Co4V2Si3Ge (space group Amm2); r2SCAN; mean atomic volume: 13 Å3/atom
RuCu3Al5 (space group I-4m2); r2SCAN; calculated band gap: 0.0 eV
LuCuP2 (space group P4/nmm); HISS; electronic DOS in a window of about ±0.2 eV centered on the Fermi energy: 0.161 states/eV per atom
HfGeO4 (space group Cm); PBEsol+U; calculated direct gap Eg,dir: 2.719 eV